Simulation summary

Task: estimate the PBEsol on HSE06 geometries result for the manganese-zinc pair (Mn_Ga–Zn_Ga) in gallium nitride (GaN) (charge +1, spin 1, about Cs symmetry, nucleus: Ga with 4 N at 1.92 to 2.02 Å, 3.19 Å from the atom with the most spin, mean of 2 alike) (remark: the isotropic part lacks core polarization).
Answer: A_iso(⁶⁹Ga) 26.5 MHz and b(⁶⁹Ga) (axial hf term, A∥ = a + 2b) 2.79 MHz

Task: estimate the HSE06 result for the calcium-vacancy pair (Ca_Ga–v_Ga) in monoclinic gallium oxide (charge -1, spin 1/2, on the Ga site with 4 O at a mean 1.84 Å and the Ga site with 6 O at a mean 2.00 Å, about C1 symmetry, nucleus: Ga with 4 O at 1.83 to 1.85 Å, 3.96 Å from the atom with the most spin) (remark: the isotropic part lacks core polarization).
Answer: A_iso(⁶⁹Ga) 4.48 MHz and b(⁶⁹Ga) (axial hf term, A∥ = a + 2b) 0.96 MHz

Task: estimate the r²SCAN on HSE06 geometries result for O on P's site next to Te on P's site in zinc-blende GaP (space group F-43m) (charge +1, spin 1/2, about C1 symmetry, nucleus: Ga with 3 P at 2.36 to 2.37 Å, with the most spin) (remark: this charge is never the stable one; the isotropic part lacks core polarization; in a test radical the isotropic part was over 25% off the all-electron value).
Answer: A_iso(⁶⁹Ga) 1614 MHz and b(⁶⁹Ga) (axial hf term, A∥ = a + 2b) 81.8 MHz

Q: What does PBEsol on HSE06 geometries give for the oxygen-silicon pair (O_As–Si_Ga) in gallium arsenide (GaAs) (charge -1, spin 1/2, about Cs symmetry, nucleus: Ga with 3 As at 2.53 to 2.69 Å and 1 Ga at 2.84 Å, with the most spin, mean of 2 alike) (remark: this charge is never the stable one; not a gapped ground state in this method; the isotropic part lacks core polarization)?
A: The A_iso(⁶⁹Ga) is 1617 MHz and the b(⁶⁹Ga) (axial hf term, A∥ = a + 2b) is 9.32 MHz.

Q: What does DD-PBE0 on HSE06 geometries give for rhodium replacing gallium (Rh_Ga) in IGZO (InGaZnO4) (space group P2/m, #10) (Ga and Zn ordered in rows, charge -1, spin 1/2, about Cs symmetry, nucleus: Ga with 5 O at 1.92 to 1.98 Å, 3.1 Å from the atom with the most spin) (remark: the isotropic part lacks core polarization)?
A: The A_iso(⁶⁹Ga) is -12.7 MHz and the b(⁶⁹Ga) (axial hf term, A∥ = a + 2b) is 0.40 MHz.